{"compound": "a-In-Zn-O (cation ratio In:Zn = 5:1)", "system": "H atom (neighbours In at 1.94 Å (which has 5 O), In at 1.99 Å (5 O); nearest O at 2.60 and 2.74 Å) at interstitial H (charge -1; as H on metal; nearest metals In at 1.9 Å, In at 2.0 Å, In at 2.9 Å, In at 3.1 Å and In at 3.3 Å)", "method": "r2SCAN", "remark": "such values missed their lab check, which had only other elements; a learned potential made the glass; usually not the lowest form at this charge; includes a lasting rearrangement of the glass", "electric quadrupole coupling constant C_Q of the ²H nucleus [MHz]": 0.044, "quadrupolar asymmetry parameter ηQ": 0.31}
{"compound": "amorphous In-Ga oxide (In:Ga = 3:1)", "system": "H atom (neighbours In at 2.10 Å (which has 4 O), In at 2.16 Å (5 O), In at 2.26 Å (5 O); nearest O at 2.72 and 2.91 Å) at an O vacancy holding two H (charge +2; as one H on metal and a hydroxyl; the missing O was bonded to 4 In; nearest metals In at 2.2 Å, In at 2.2 Å, In at 2.2 Å, In at 2.7 Å and In at 3.8 Å)", "method": "LAK on r²SCAN geometries", "remark": "such values missed their lab check, which had only other elements; a learned potential made the glass", "electric quadrupole coupling constant C_Q of the ²H nucleus [MHz]": -0.022, "quadrupolar asymmetry parameter ηQ": 0.88}
{"compound": "a-InGaZnO (In:Ga:Zn = 1:1:2)", "system": "H atom (neighbours Ga at 1.63 Å (which has 3 O), Zn at 1.89 Å (3 O); nearest O at 2.64 and 2.74 Å) at an O vacancy holding one H (charge +1; as H on metal; the missing O was bonded to 1 In, 1 Ga and 2 Zn; nearest metals Ga at 1.8 Å, Zn at 2.2 Å, In at 2.5 Å, Zn at 2.9 Å and Ga at 3.2 Å)", "method": "LAK on r²SCAN geometries", "remark": "such values missed their lab check, which had only other elements; a learned potential made the glass", "electric quadrupole coupling constant C_Q of the ²H nucleus [MHz]": 0.071, "quadrupolar asymmetry parameter ηQ": 0.28}
{"compound": "a-InGaZnO (In:Ga:Zn = 10:1:1)", "system": "H atom (neighbours In at 1.87 Å (which has 4 O), In at 2.00 Å (4 O); nearest O at 2.88 and 2.88 Å) at an O vacancy holding one H (charge +1; as H on metal; the missing O was bonded to 3 In and 1 Zn; nearest metals In at 2.2 Å, In at 2.3 Å, Zn at 2.7 Å, In at 2.7 Å and Zn at 3.6 Å)", "method": "HSE06 on r²SCAN geometries", "remark": "such values missed their lab check, which had only other elements; a learned potential made the glass", "electric quadrupole coupling constant C_Q of the ²H nucleus [MHz]": 0.060, "quadrupolar asymmetry parameter ηQ": 0.16}